Q: What does ωB97M-V//ωB97X-D3(BJ) give for the gas-phase reaction Hf(CH3O)3Cp + cyclo[OSiH2OSiH2] → Hf(OSiH2OSiH2(cyclo[CHCHCHCHCH]))(CH3O)3 (second reactant: a molecular model of a siloxane ring of two Si; surface modeled: silica) (remark: not checked against measurements)?
A: The reaction Gibbs energy ΔrG at 100 °C and 1 bar is -20.2 kJ mol⁻¹, the reaction Gibbs energy ΔrG at 200 °C and 1 bar is -3.7 kJ mol⁻¹, the reaction Gibbs energy ΔrG at 300 °C and 1 bar is 13.0 kJ mol⁻¹ and the reaction Gibbs energy ΔrG at 400 °C and 1 bar is 29.6 kJ mol⁻¹.

Task: estimate the r²SCAN result for decohesion between adjacent (100) planes in cubic CaF2 [Fm-3m] (CaF2-type lattice, split-layer cleavage with F outermost on each face) (remark: this cut was chosen for its relaxed work, and a flat one may break fewer bonds).
Answer: normal traction Tn at rigid opening δ = 0.15 Å 9.58 GPa, normal traction Tn at rigid opening δ = 0.3 Å 15.5 GPa, normal traction Tn at rigid opening δ = 0.45 Å 18.3 GPa, normal traction Tn at rigid opening δ = 0.6 Å 19.0 GPa, normal traction Tn at rigid opening δ = 0.8 Å 17.8 GPa and normal traction Tn at rigid opening δ = 1.05 Å 14.6 GPa

Task: estimate the HSE06 result for monoclinic (P21/c) HfO2 with Sc on 12.5% of the cation sites and Mo on 6.25% of the cation sites (stress-free, one quasi-random Hf26Sc4Mo2O64 cell) (remark: not checked against measurements).
Answer: pseudocubic lattice parameter, shortest axis 5.108 Å, intermediate pseudocubic lattice constant 5.156 Å and largest of the three pseudocubic cell lengths 5.291 Å

Q: What does RPBE on rescaled r²SCAN geometries give for an extra Ar atom in amorphous Ta36Si14N50 (in one cell, at the highest saddle of the easiest endless path, with nearby atoms N 2.45, N 2.46, Ta 2.52, N 2.54, N 2.56, Ta 2.58, Ta 2.64, Ta 3.09 Å away, without zero-point energy) (remark: not checked against measurements; the chain of hops may not join up in DFT; for H in metallic glasses such barriers are mostly above the measured ones; a learned potential made the glass)?
A: The permeation barrier per Ar atom with respect to Ar gas is 8.18 eV.

Task: estimate the HSE06-D3(BJ)//r²SCAN+rVV10 result for the ligand transfer F* + SOCl2 → Cl* + SOFCl, which hands Cl to a top La atom (originally bonded to 9 F) on LaF3(0001) slab (1.33 nm² supercell) (remark: r2SCAN+rVV10 missed its lab check on barriers; a lower path may exist).
Answer: reaction barrier with respect to the adsorbed reactant 1.74 eV, transition state energy with respect to the separated reactants 0.95 eV, reverse activation energy from the adsorbed products 1.80 eV and Ea,overall (largest rise from any state to a later one, incl. desorption) 1.74 eV

Task: estimate the r²SCAN result for an O atom (neighbours Ga at 1.83 Å (which has 4 O), Ga at 1.86 Å (3 O), Ga at 2.07 Å (5 O); 3.28 Å from the defect) at an O vacancy holding one H (charge 0; as H on metal; the missing O was bonded to 2 In and 1 Ga; nearest metals Ga at 2.0 Å, In at 2.0 Å, In at 2.1 Å, In at 3.7 Å and Ga at 3.7 Å) in amorphous In-Ga-O with In:Ga = 1:1 (remark: a learned potential made the glass; it may ionize in a larger cell; this form is never the stable one in HSE06).
Answer: s-orbital spin population in the atom's PAW sphere 0.010 electrons and atomic p spin population (PAW sphere) 0.050 electrons

Task: estimate the PBEsol ΔSCF on r²SCAN+rVV10 geometries result for an F atom (bonded to C; one of 7 alike) of intact adsorbed octafluorocyclobutane on hydroxyl-covered monoclinic ZrO2(-111) with a bridging OH density of 4.5 × 10¹⁴ cm⁻² (surface concentration Γ = 0.75 nm⁻²) (remark: not checked against measurements).
Answer: ΔBE(F 1s) vs. F bonded to C in C4F8(g) -0.59 eV

Q: What does HSE06+D3(BJ)//r²SCAN+rVV10 give for a 4-atom Ir cluster on Si(111), with one CH3 on each top Si atom (lowest form found, unreacted with the surface) (remark: the same calculation in r2SCAN+rVV10 missed its lab check; may include a change of the surface itself; an atom lies within the surface; includes the cost of raising sunken adatoms to the surface; rests on an intact structure that is metastable against reacting with the surface)?
A: The average adatom–adatom binding energy per atom of the cluster, isolated-adatom reference (positive = attractive) is -2.20 eV.

Task: estimate the rev-vdW-DF2 result for an ordered monolayer of the phosphonic acid C11H23O3P (R-PO(OH)2 → RPO3H* + ½ H2, R = undec-10-enyl) on bare Ir(111) (remark: this kind of calculation missed its lab check).
Answer: most stable coverage by energy per molecule (among 3.93, 4.49 and 5.24) 3.93 molecules/nm²

Q: What does r²SCAN on HSE06 geometries give for the Li_C defect in cubic diamond (C) (charge -1, spin 1, about Cs symmetry, nucleus: C with 4 C at 1.53 to 1.55 Å, 4.48 Å from the atom with the most spin, mean of 2 alike)?
A: The atomic spin population (Voronoi partitioning) is 0.020 electrons.

Q: What does optB88-vdW//rev-vdW-DF2 give for the reaction CH3NH* → CH2NH* + H* on Pt(111) (remark: the same calculation in rev-vdW-DF2 missed its lab check)?
A: The reaction barrier measured from the adsorbed reactant is 0.64 eV.

Q: What does G0W0@ωB97X-D3(BJ)//ωB97X-D3(BJ) give for gaseous GaBrI (name: bromoiodogallium) (remark: not checked against measurements)?
A: The negative of the energy of occupied level 13 relative to vacuum, counted from the highest, degenerate levels grouped is 27.5 eV and the negative of the energy of occupied level 14 relative to vacuum, counted from the highest, degenerate levels grouped is 27.5 eV.

Task: estimate the PBEsol ΔSCF on r²SCAN+rVV10 geometries result for a C atom (bonded to 2 H, C and Ga; C-C 1.53 Å, C-Ga 1.98 Å; one of 2 alike) of intact adsorbed GaEt3 on bare Ge(100), with buckled dimers (p(2×2)) (coverage 0.78 per nm²) (remark: not checked against measurements; at best metastable, as a reacted form is lower).
Answer: C 1s XPS binding-energy shift relative to C bonded to 2 H, C and Ga in gas-phase TEG -1.41 eV

Task: estimate the result of a mean-field microkinetic model on r²SCAN+rVV10//rev-vdW-DF2 (worse than guessing on published processes) for thermal ALD of nickel on Ni(111) with Ni(CH2CHCH2)2 as the precursor, followed by O2 and then CH3OH (doses: 10 Pa for 2 s then 100 Pa for 10 s then 100 Pa for 10 s, with 5 s purges) (remark: this model missed its lab check; the model has no sink for the precursor's carbon, so any that stays limits growth; saturation is unsure, as dense layers rebuild the surface).
Answer: ALD window lower temperature limit, 50–400 °C scan 150 °C

Q: What does HSE06 on r²SCAN geometries give for an O atom (bonded to 1 Ga and 3 Zn; 3.65 Å from the defect) at interstitial H (charge -1; as H on metal; nearest metals Ga at 1.6 Å, In at 2.1 Å, Zn at 2.9 Å, Zn at 3.4 Å and Zn at 3.4 Å) in a-In–Ga–Zn–O with cation ratio In:Ga:Zn = 1:2:1 (remark: such values missed their lab check; a learned potential made the glass; usually not the lowest form at this charge; includes a lasting rearrangement of the glass)?
A: The ¹⁷O quadrupolar coupling constant C_Q is 4.91 MHz.

Task: estimate the harmonic transition-state theory on optB88-vdW//rev-vdW-DF2 result for the reaction Ru(PF3)5* → Ru(PF3)4* + PF3* on Ru(0001) precovered with 1.9 PF3 per nm² (1.59 nm² cell) (remark: the same calculation in rev-vdW-DF2 missed its lab check on clean surfaces' barriers; the saddle is mainly another motion than the bond's breaking; may be too fast, as any rise to the separated fragments isn't counted; further bonds break past the saddle).
Answer: log10(k1/s⁻¹), forward step, T = 200 °C 7.8, log10(k1/s⁻¹), forward step, T = 300 °C 8.3 and log10(k1/s⁻¹), forward step, T = 400 °C 8.7